First-principles data

* Ti4Al2BiSb [Pmm2], 2 + 2 superlattice: DFT-PBE average DOS within approximately ±0.4 eV of the Fermi level 0.825 states/eV per atom
* Tc-Ni compound TcNi [P4/mmm, tetragonal], periodic 3/3 multilayer: DFT-PBEsol average DOS within approximately ±0.4 eV of the Fermi level 1.306 states/eV per atom
* tantalum copper silver sulfide Ta2CuAgS4 [P3m1, trigonal], periodic 2/2 multilayer: DFT-PBE average DOS within approximately ±0.4 eV of the Fermi level 0.118 states/eV per atom
* HfVSiGe [Pmm2]: MS2 average DOS within approximately ±0.4 eV of the Fermi level 0.724 states/eV per atom
* Mg2CdP2 [P-4m2]: PBE+D3 average DOS within approximately ±0.4 eV of the Fermi level 0.119 states/eV per atom
* Ti-Al compound TiAl [P-6m2, hexagonal], periodic 1/1 multilayer: AM05 (remark: doubtful: the average over energy may be far from the value at the Fermi level itself, and can even change the other way) average DOS within approximately ±0.4 eV of the Fermi level 1.059 states/eV per atom
* ZrCrCN [P3m1, trigonal]: DFT-PBE average DOS within approximately ±0.4 eV of the Fermi level 0.617 states/eV per atom, spin polarisation near the Fermi level 55.04 %, maximum local spin moment 1.949 μ_B
* sodium silver gold arsenide NaAgAuAs [Amm2, orthorhombic], periodic 1/1 multilayer: DFT (r2SCAN) average DOS within approximately ±0.4 eV of the Fermi level 0.099 states/eV per atom
* LiTaNCl [P-6m2]: AM05 (remark: doubtful) average DOS within approximately ±0.4 eV of the Fermi level 0.400 states/eV per atom
* Li4Hf2TaV [Pmm2], 2 + 2 superlattice: DFT-PBEsol average DOS within approximately ±0.4 eV of the Fermi level 0.791 states/eV per atom
* TaWSe2S2 [P-6m2, hexagonal], periodic 2/2 multilayer: DFT (r2SCAN) (remark: doubtful) average DOS within approximately ±0.4 eV of the Fermi level 0.370 states/eV per atom
* NiPdGeSi [Pm, monoclinic], periodic 2/2 multilayer: DFT-PBE average DOS within approximately ±0.4 eV of the Fermi level 0.312 states/eV per atom
* NbSSe [P-6m2, hexagonal]: PBE+D3(BJ) (remark: doubtful) average DOS within approximately ±0.4 eV of the Fermi level 0.692 states/eV per atom
* Mn-Co-Pd-Ni compound MnCoPdNi [Pmmm, orthorhombic]: r²SCAN+rVV10 average DOS within approximately ±0.4 eV of the Fermi level 0.618 states/eV per atom, spin polarisation near the Fermi level -47.94 %, maximum local spin moment 3.706 μ_B
* Pt2GeSi [Pmc21, orthorhombic]: DFT (r2SCAN) average DOS within approximately ±0.4 eV of the Fermi level 0.235 states/eV per atom
* cobalt nickel silicide CoNiSi4 [P4/mmm, tetragonal], periodic 1/1 multilayer: DFT-PBE average DOS within approximately ±0.4 eV of the Fermi level 0.186 states/eV per atom
* magnesium zinc cadmium oxide MgZnCd2O4 [P4/mmm, tetragonal], periodic 1/1 multilayer: DFT (LDA) average DOS within approximately ±0.4 eV of the Fermi level 0.031 states/eV per atom
* Mg2Pt2TlHgSi2 [P3m1, trigonal], periodic 1/1 multilayer: BLYP average DOS within approximately ±0.4 eV of the Fermi level 0.342 states/eV per atom
* NbMoSe2S2 [Pm, monoclinic], periodic 2/2 multilayer: PBE+D3(BJ) average DOS within approximately ±0.4 eV of the Fermi level 0.454 states/eV per atom
* MgSeO [R3m, rhombohedral]: DFT-PBEsol average DOS within approximately ±0.4 eV of the Fermi level 0.714 states/eV per atom
* Mn-Fe-Co compound MnFeCo [I4mm, tetragonal]: rVV10 (remark: doubtful: the cells may be in different spin or electronic states, so their differences needn't come from the stated change) average DOS within approximately ±0.4 eV of the Fermi level 1.513 states/eV per atom, spin polarisation near the Fermi level -17.65 %, maximum local spin moment 1.633 μ_B
* Cu2PdSn [Pmn21]: DFT (LDA) average DOS within approximately ±0.4 eV of the Fermi level 0.346 states/eV per atom
* Li-Mg compound LiMg [P-3m1, trigonal], periodic 2/2 multilayer: LAK average DOS within approximately ±0.4 eV of the Fermi level 0.411 states/eV per atom
* Ta-Ga compound TaGa3 [I4/mmm, tetragonal]: DFT (r2SCAN) average DOS within approximately ±0.4 eV of the Fermi level 0.203 states/eV per atom
* CrMo [Cmme], 2 + 2 superlattice: DFT-PBE average DOS within approximately ±0.4 eV of the Fermi level 0.819 states/eV per atom
* ZrTaCP [P4/mmm, tetragonal]: DFT (LDA) average DOS within approximately ±0.4 eV of the Fermi level 0.408 states/eV per atom
* CaF2-type NiSi2: DFT (LDA) average DOS within approximately ±0.4 eV of the Fermi level 0.286 states/eV per atom
* TiW2 [Fmmm]: r²SCAN+rVV10 average DOS within approximately ±0.4 eV of the Fermi level 0.878 states/eV per atom
* Ta2SiGe [Pmm2, orthorhombic]: PW91 average DOS within approximately ±0.4 eV of the Fermi level 0.403 states/eV per atom
* molybdenum tungsten aluminum nitride MoWAl2N4 [P3m1, trigonal], periodic 1/1 multilayer: DFT (r2SCAN) average DOS within approximately ±0.4 eV of the Fermi level 0.576 states/eV per atom
* tetragonal WSi2 [I4/mmm, tetragonal]: DFT (r2SCAN) average DOS within approximately ±0.4 eV of the Fermi level 0.101 states/eV per atom
* Hf2CN [P4/mmm, tetragonal], periodic 1/1 multilayer: DFT-PBE average DOS within approximately ±0.4 eV of the Fermi level 0.225 states/eV per atom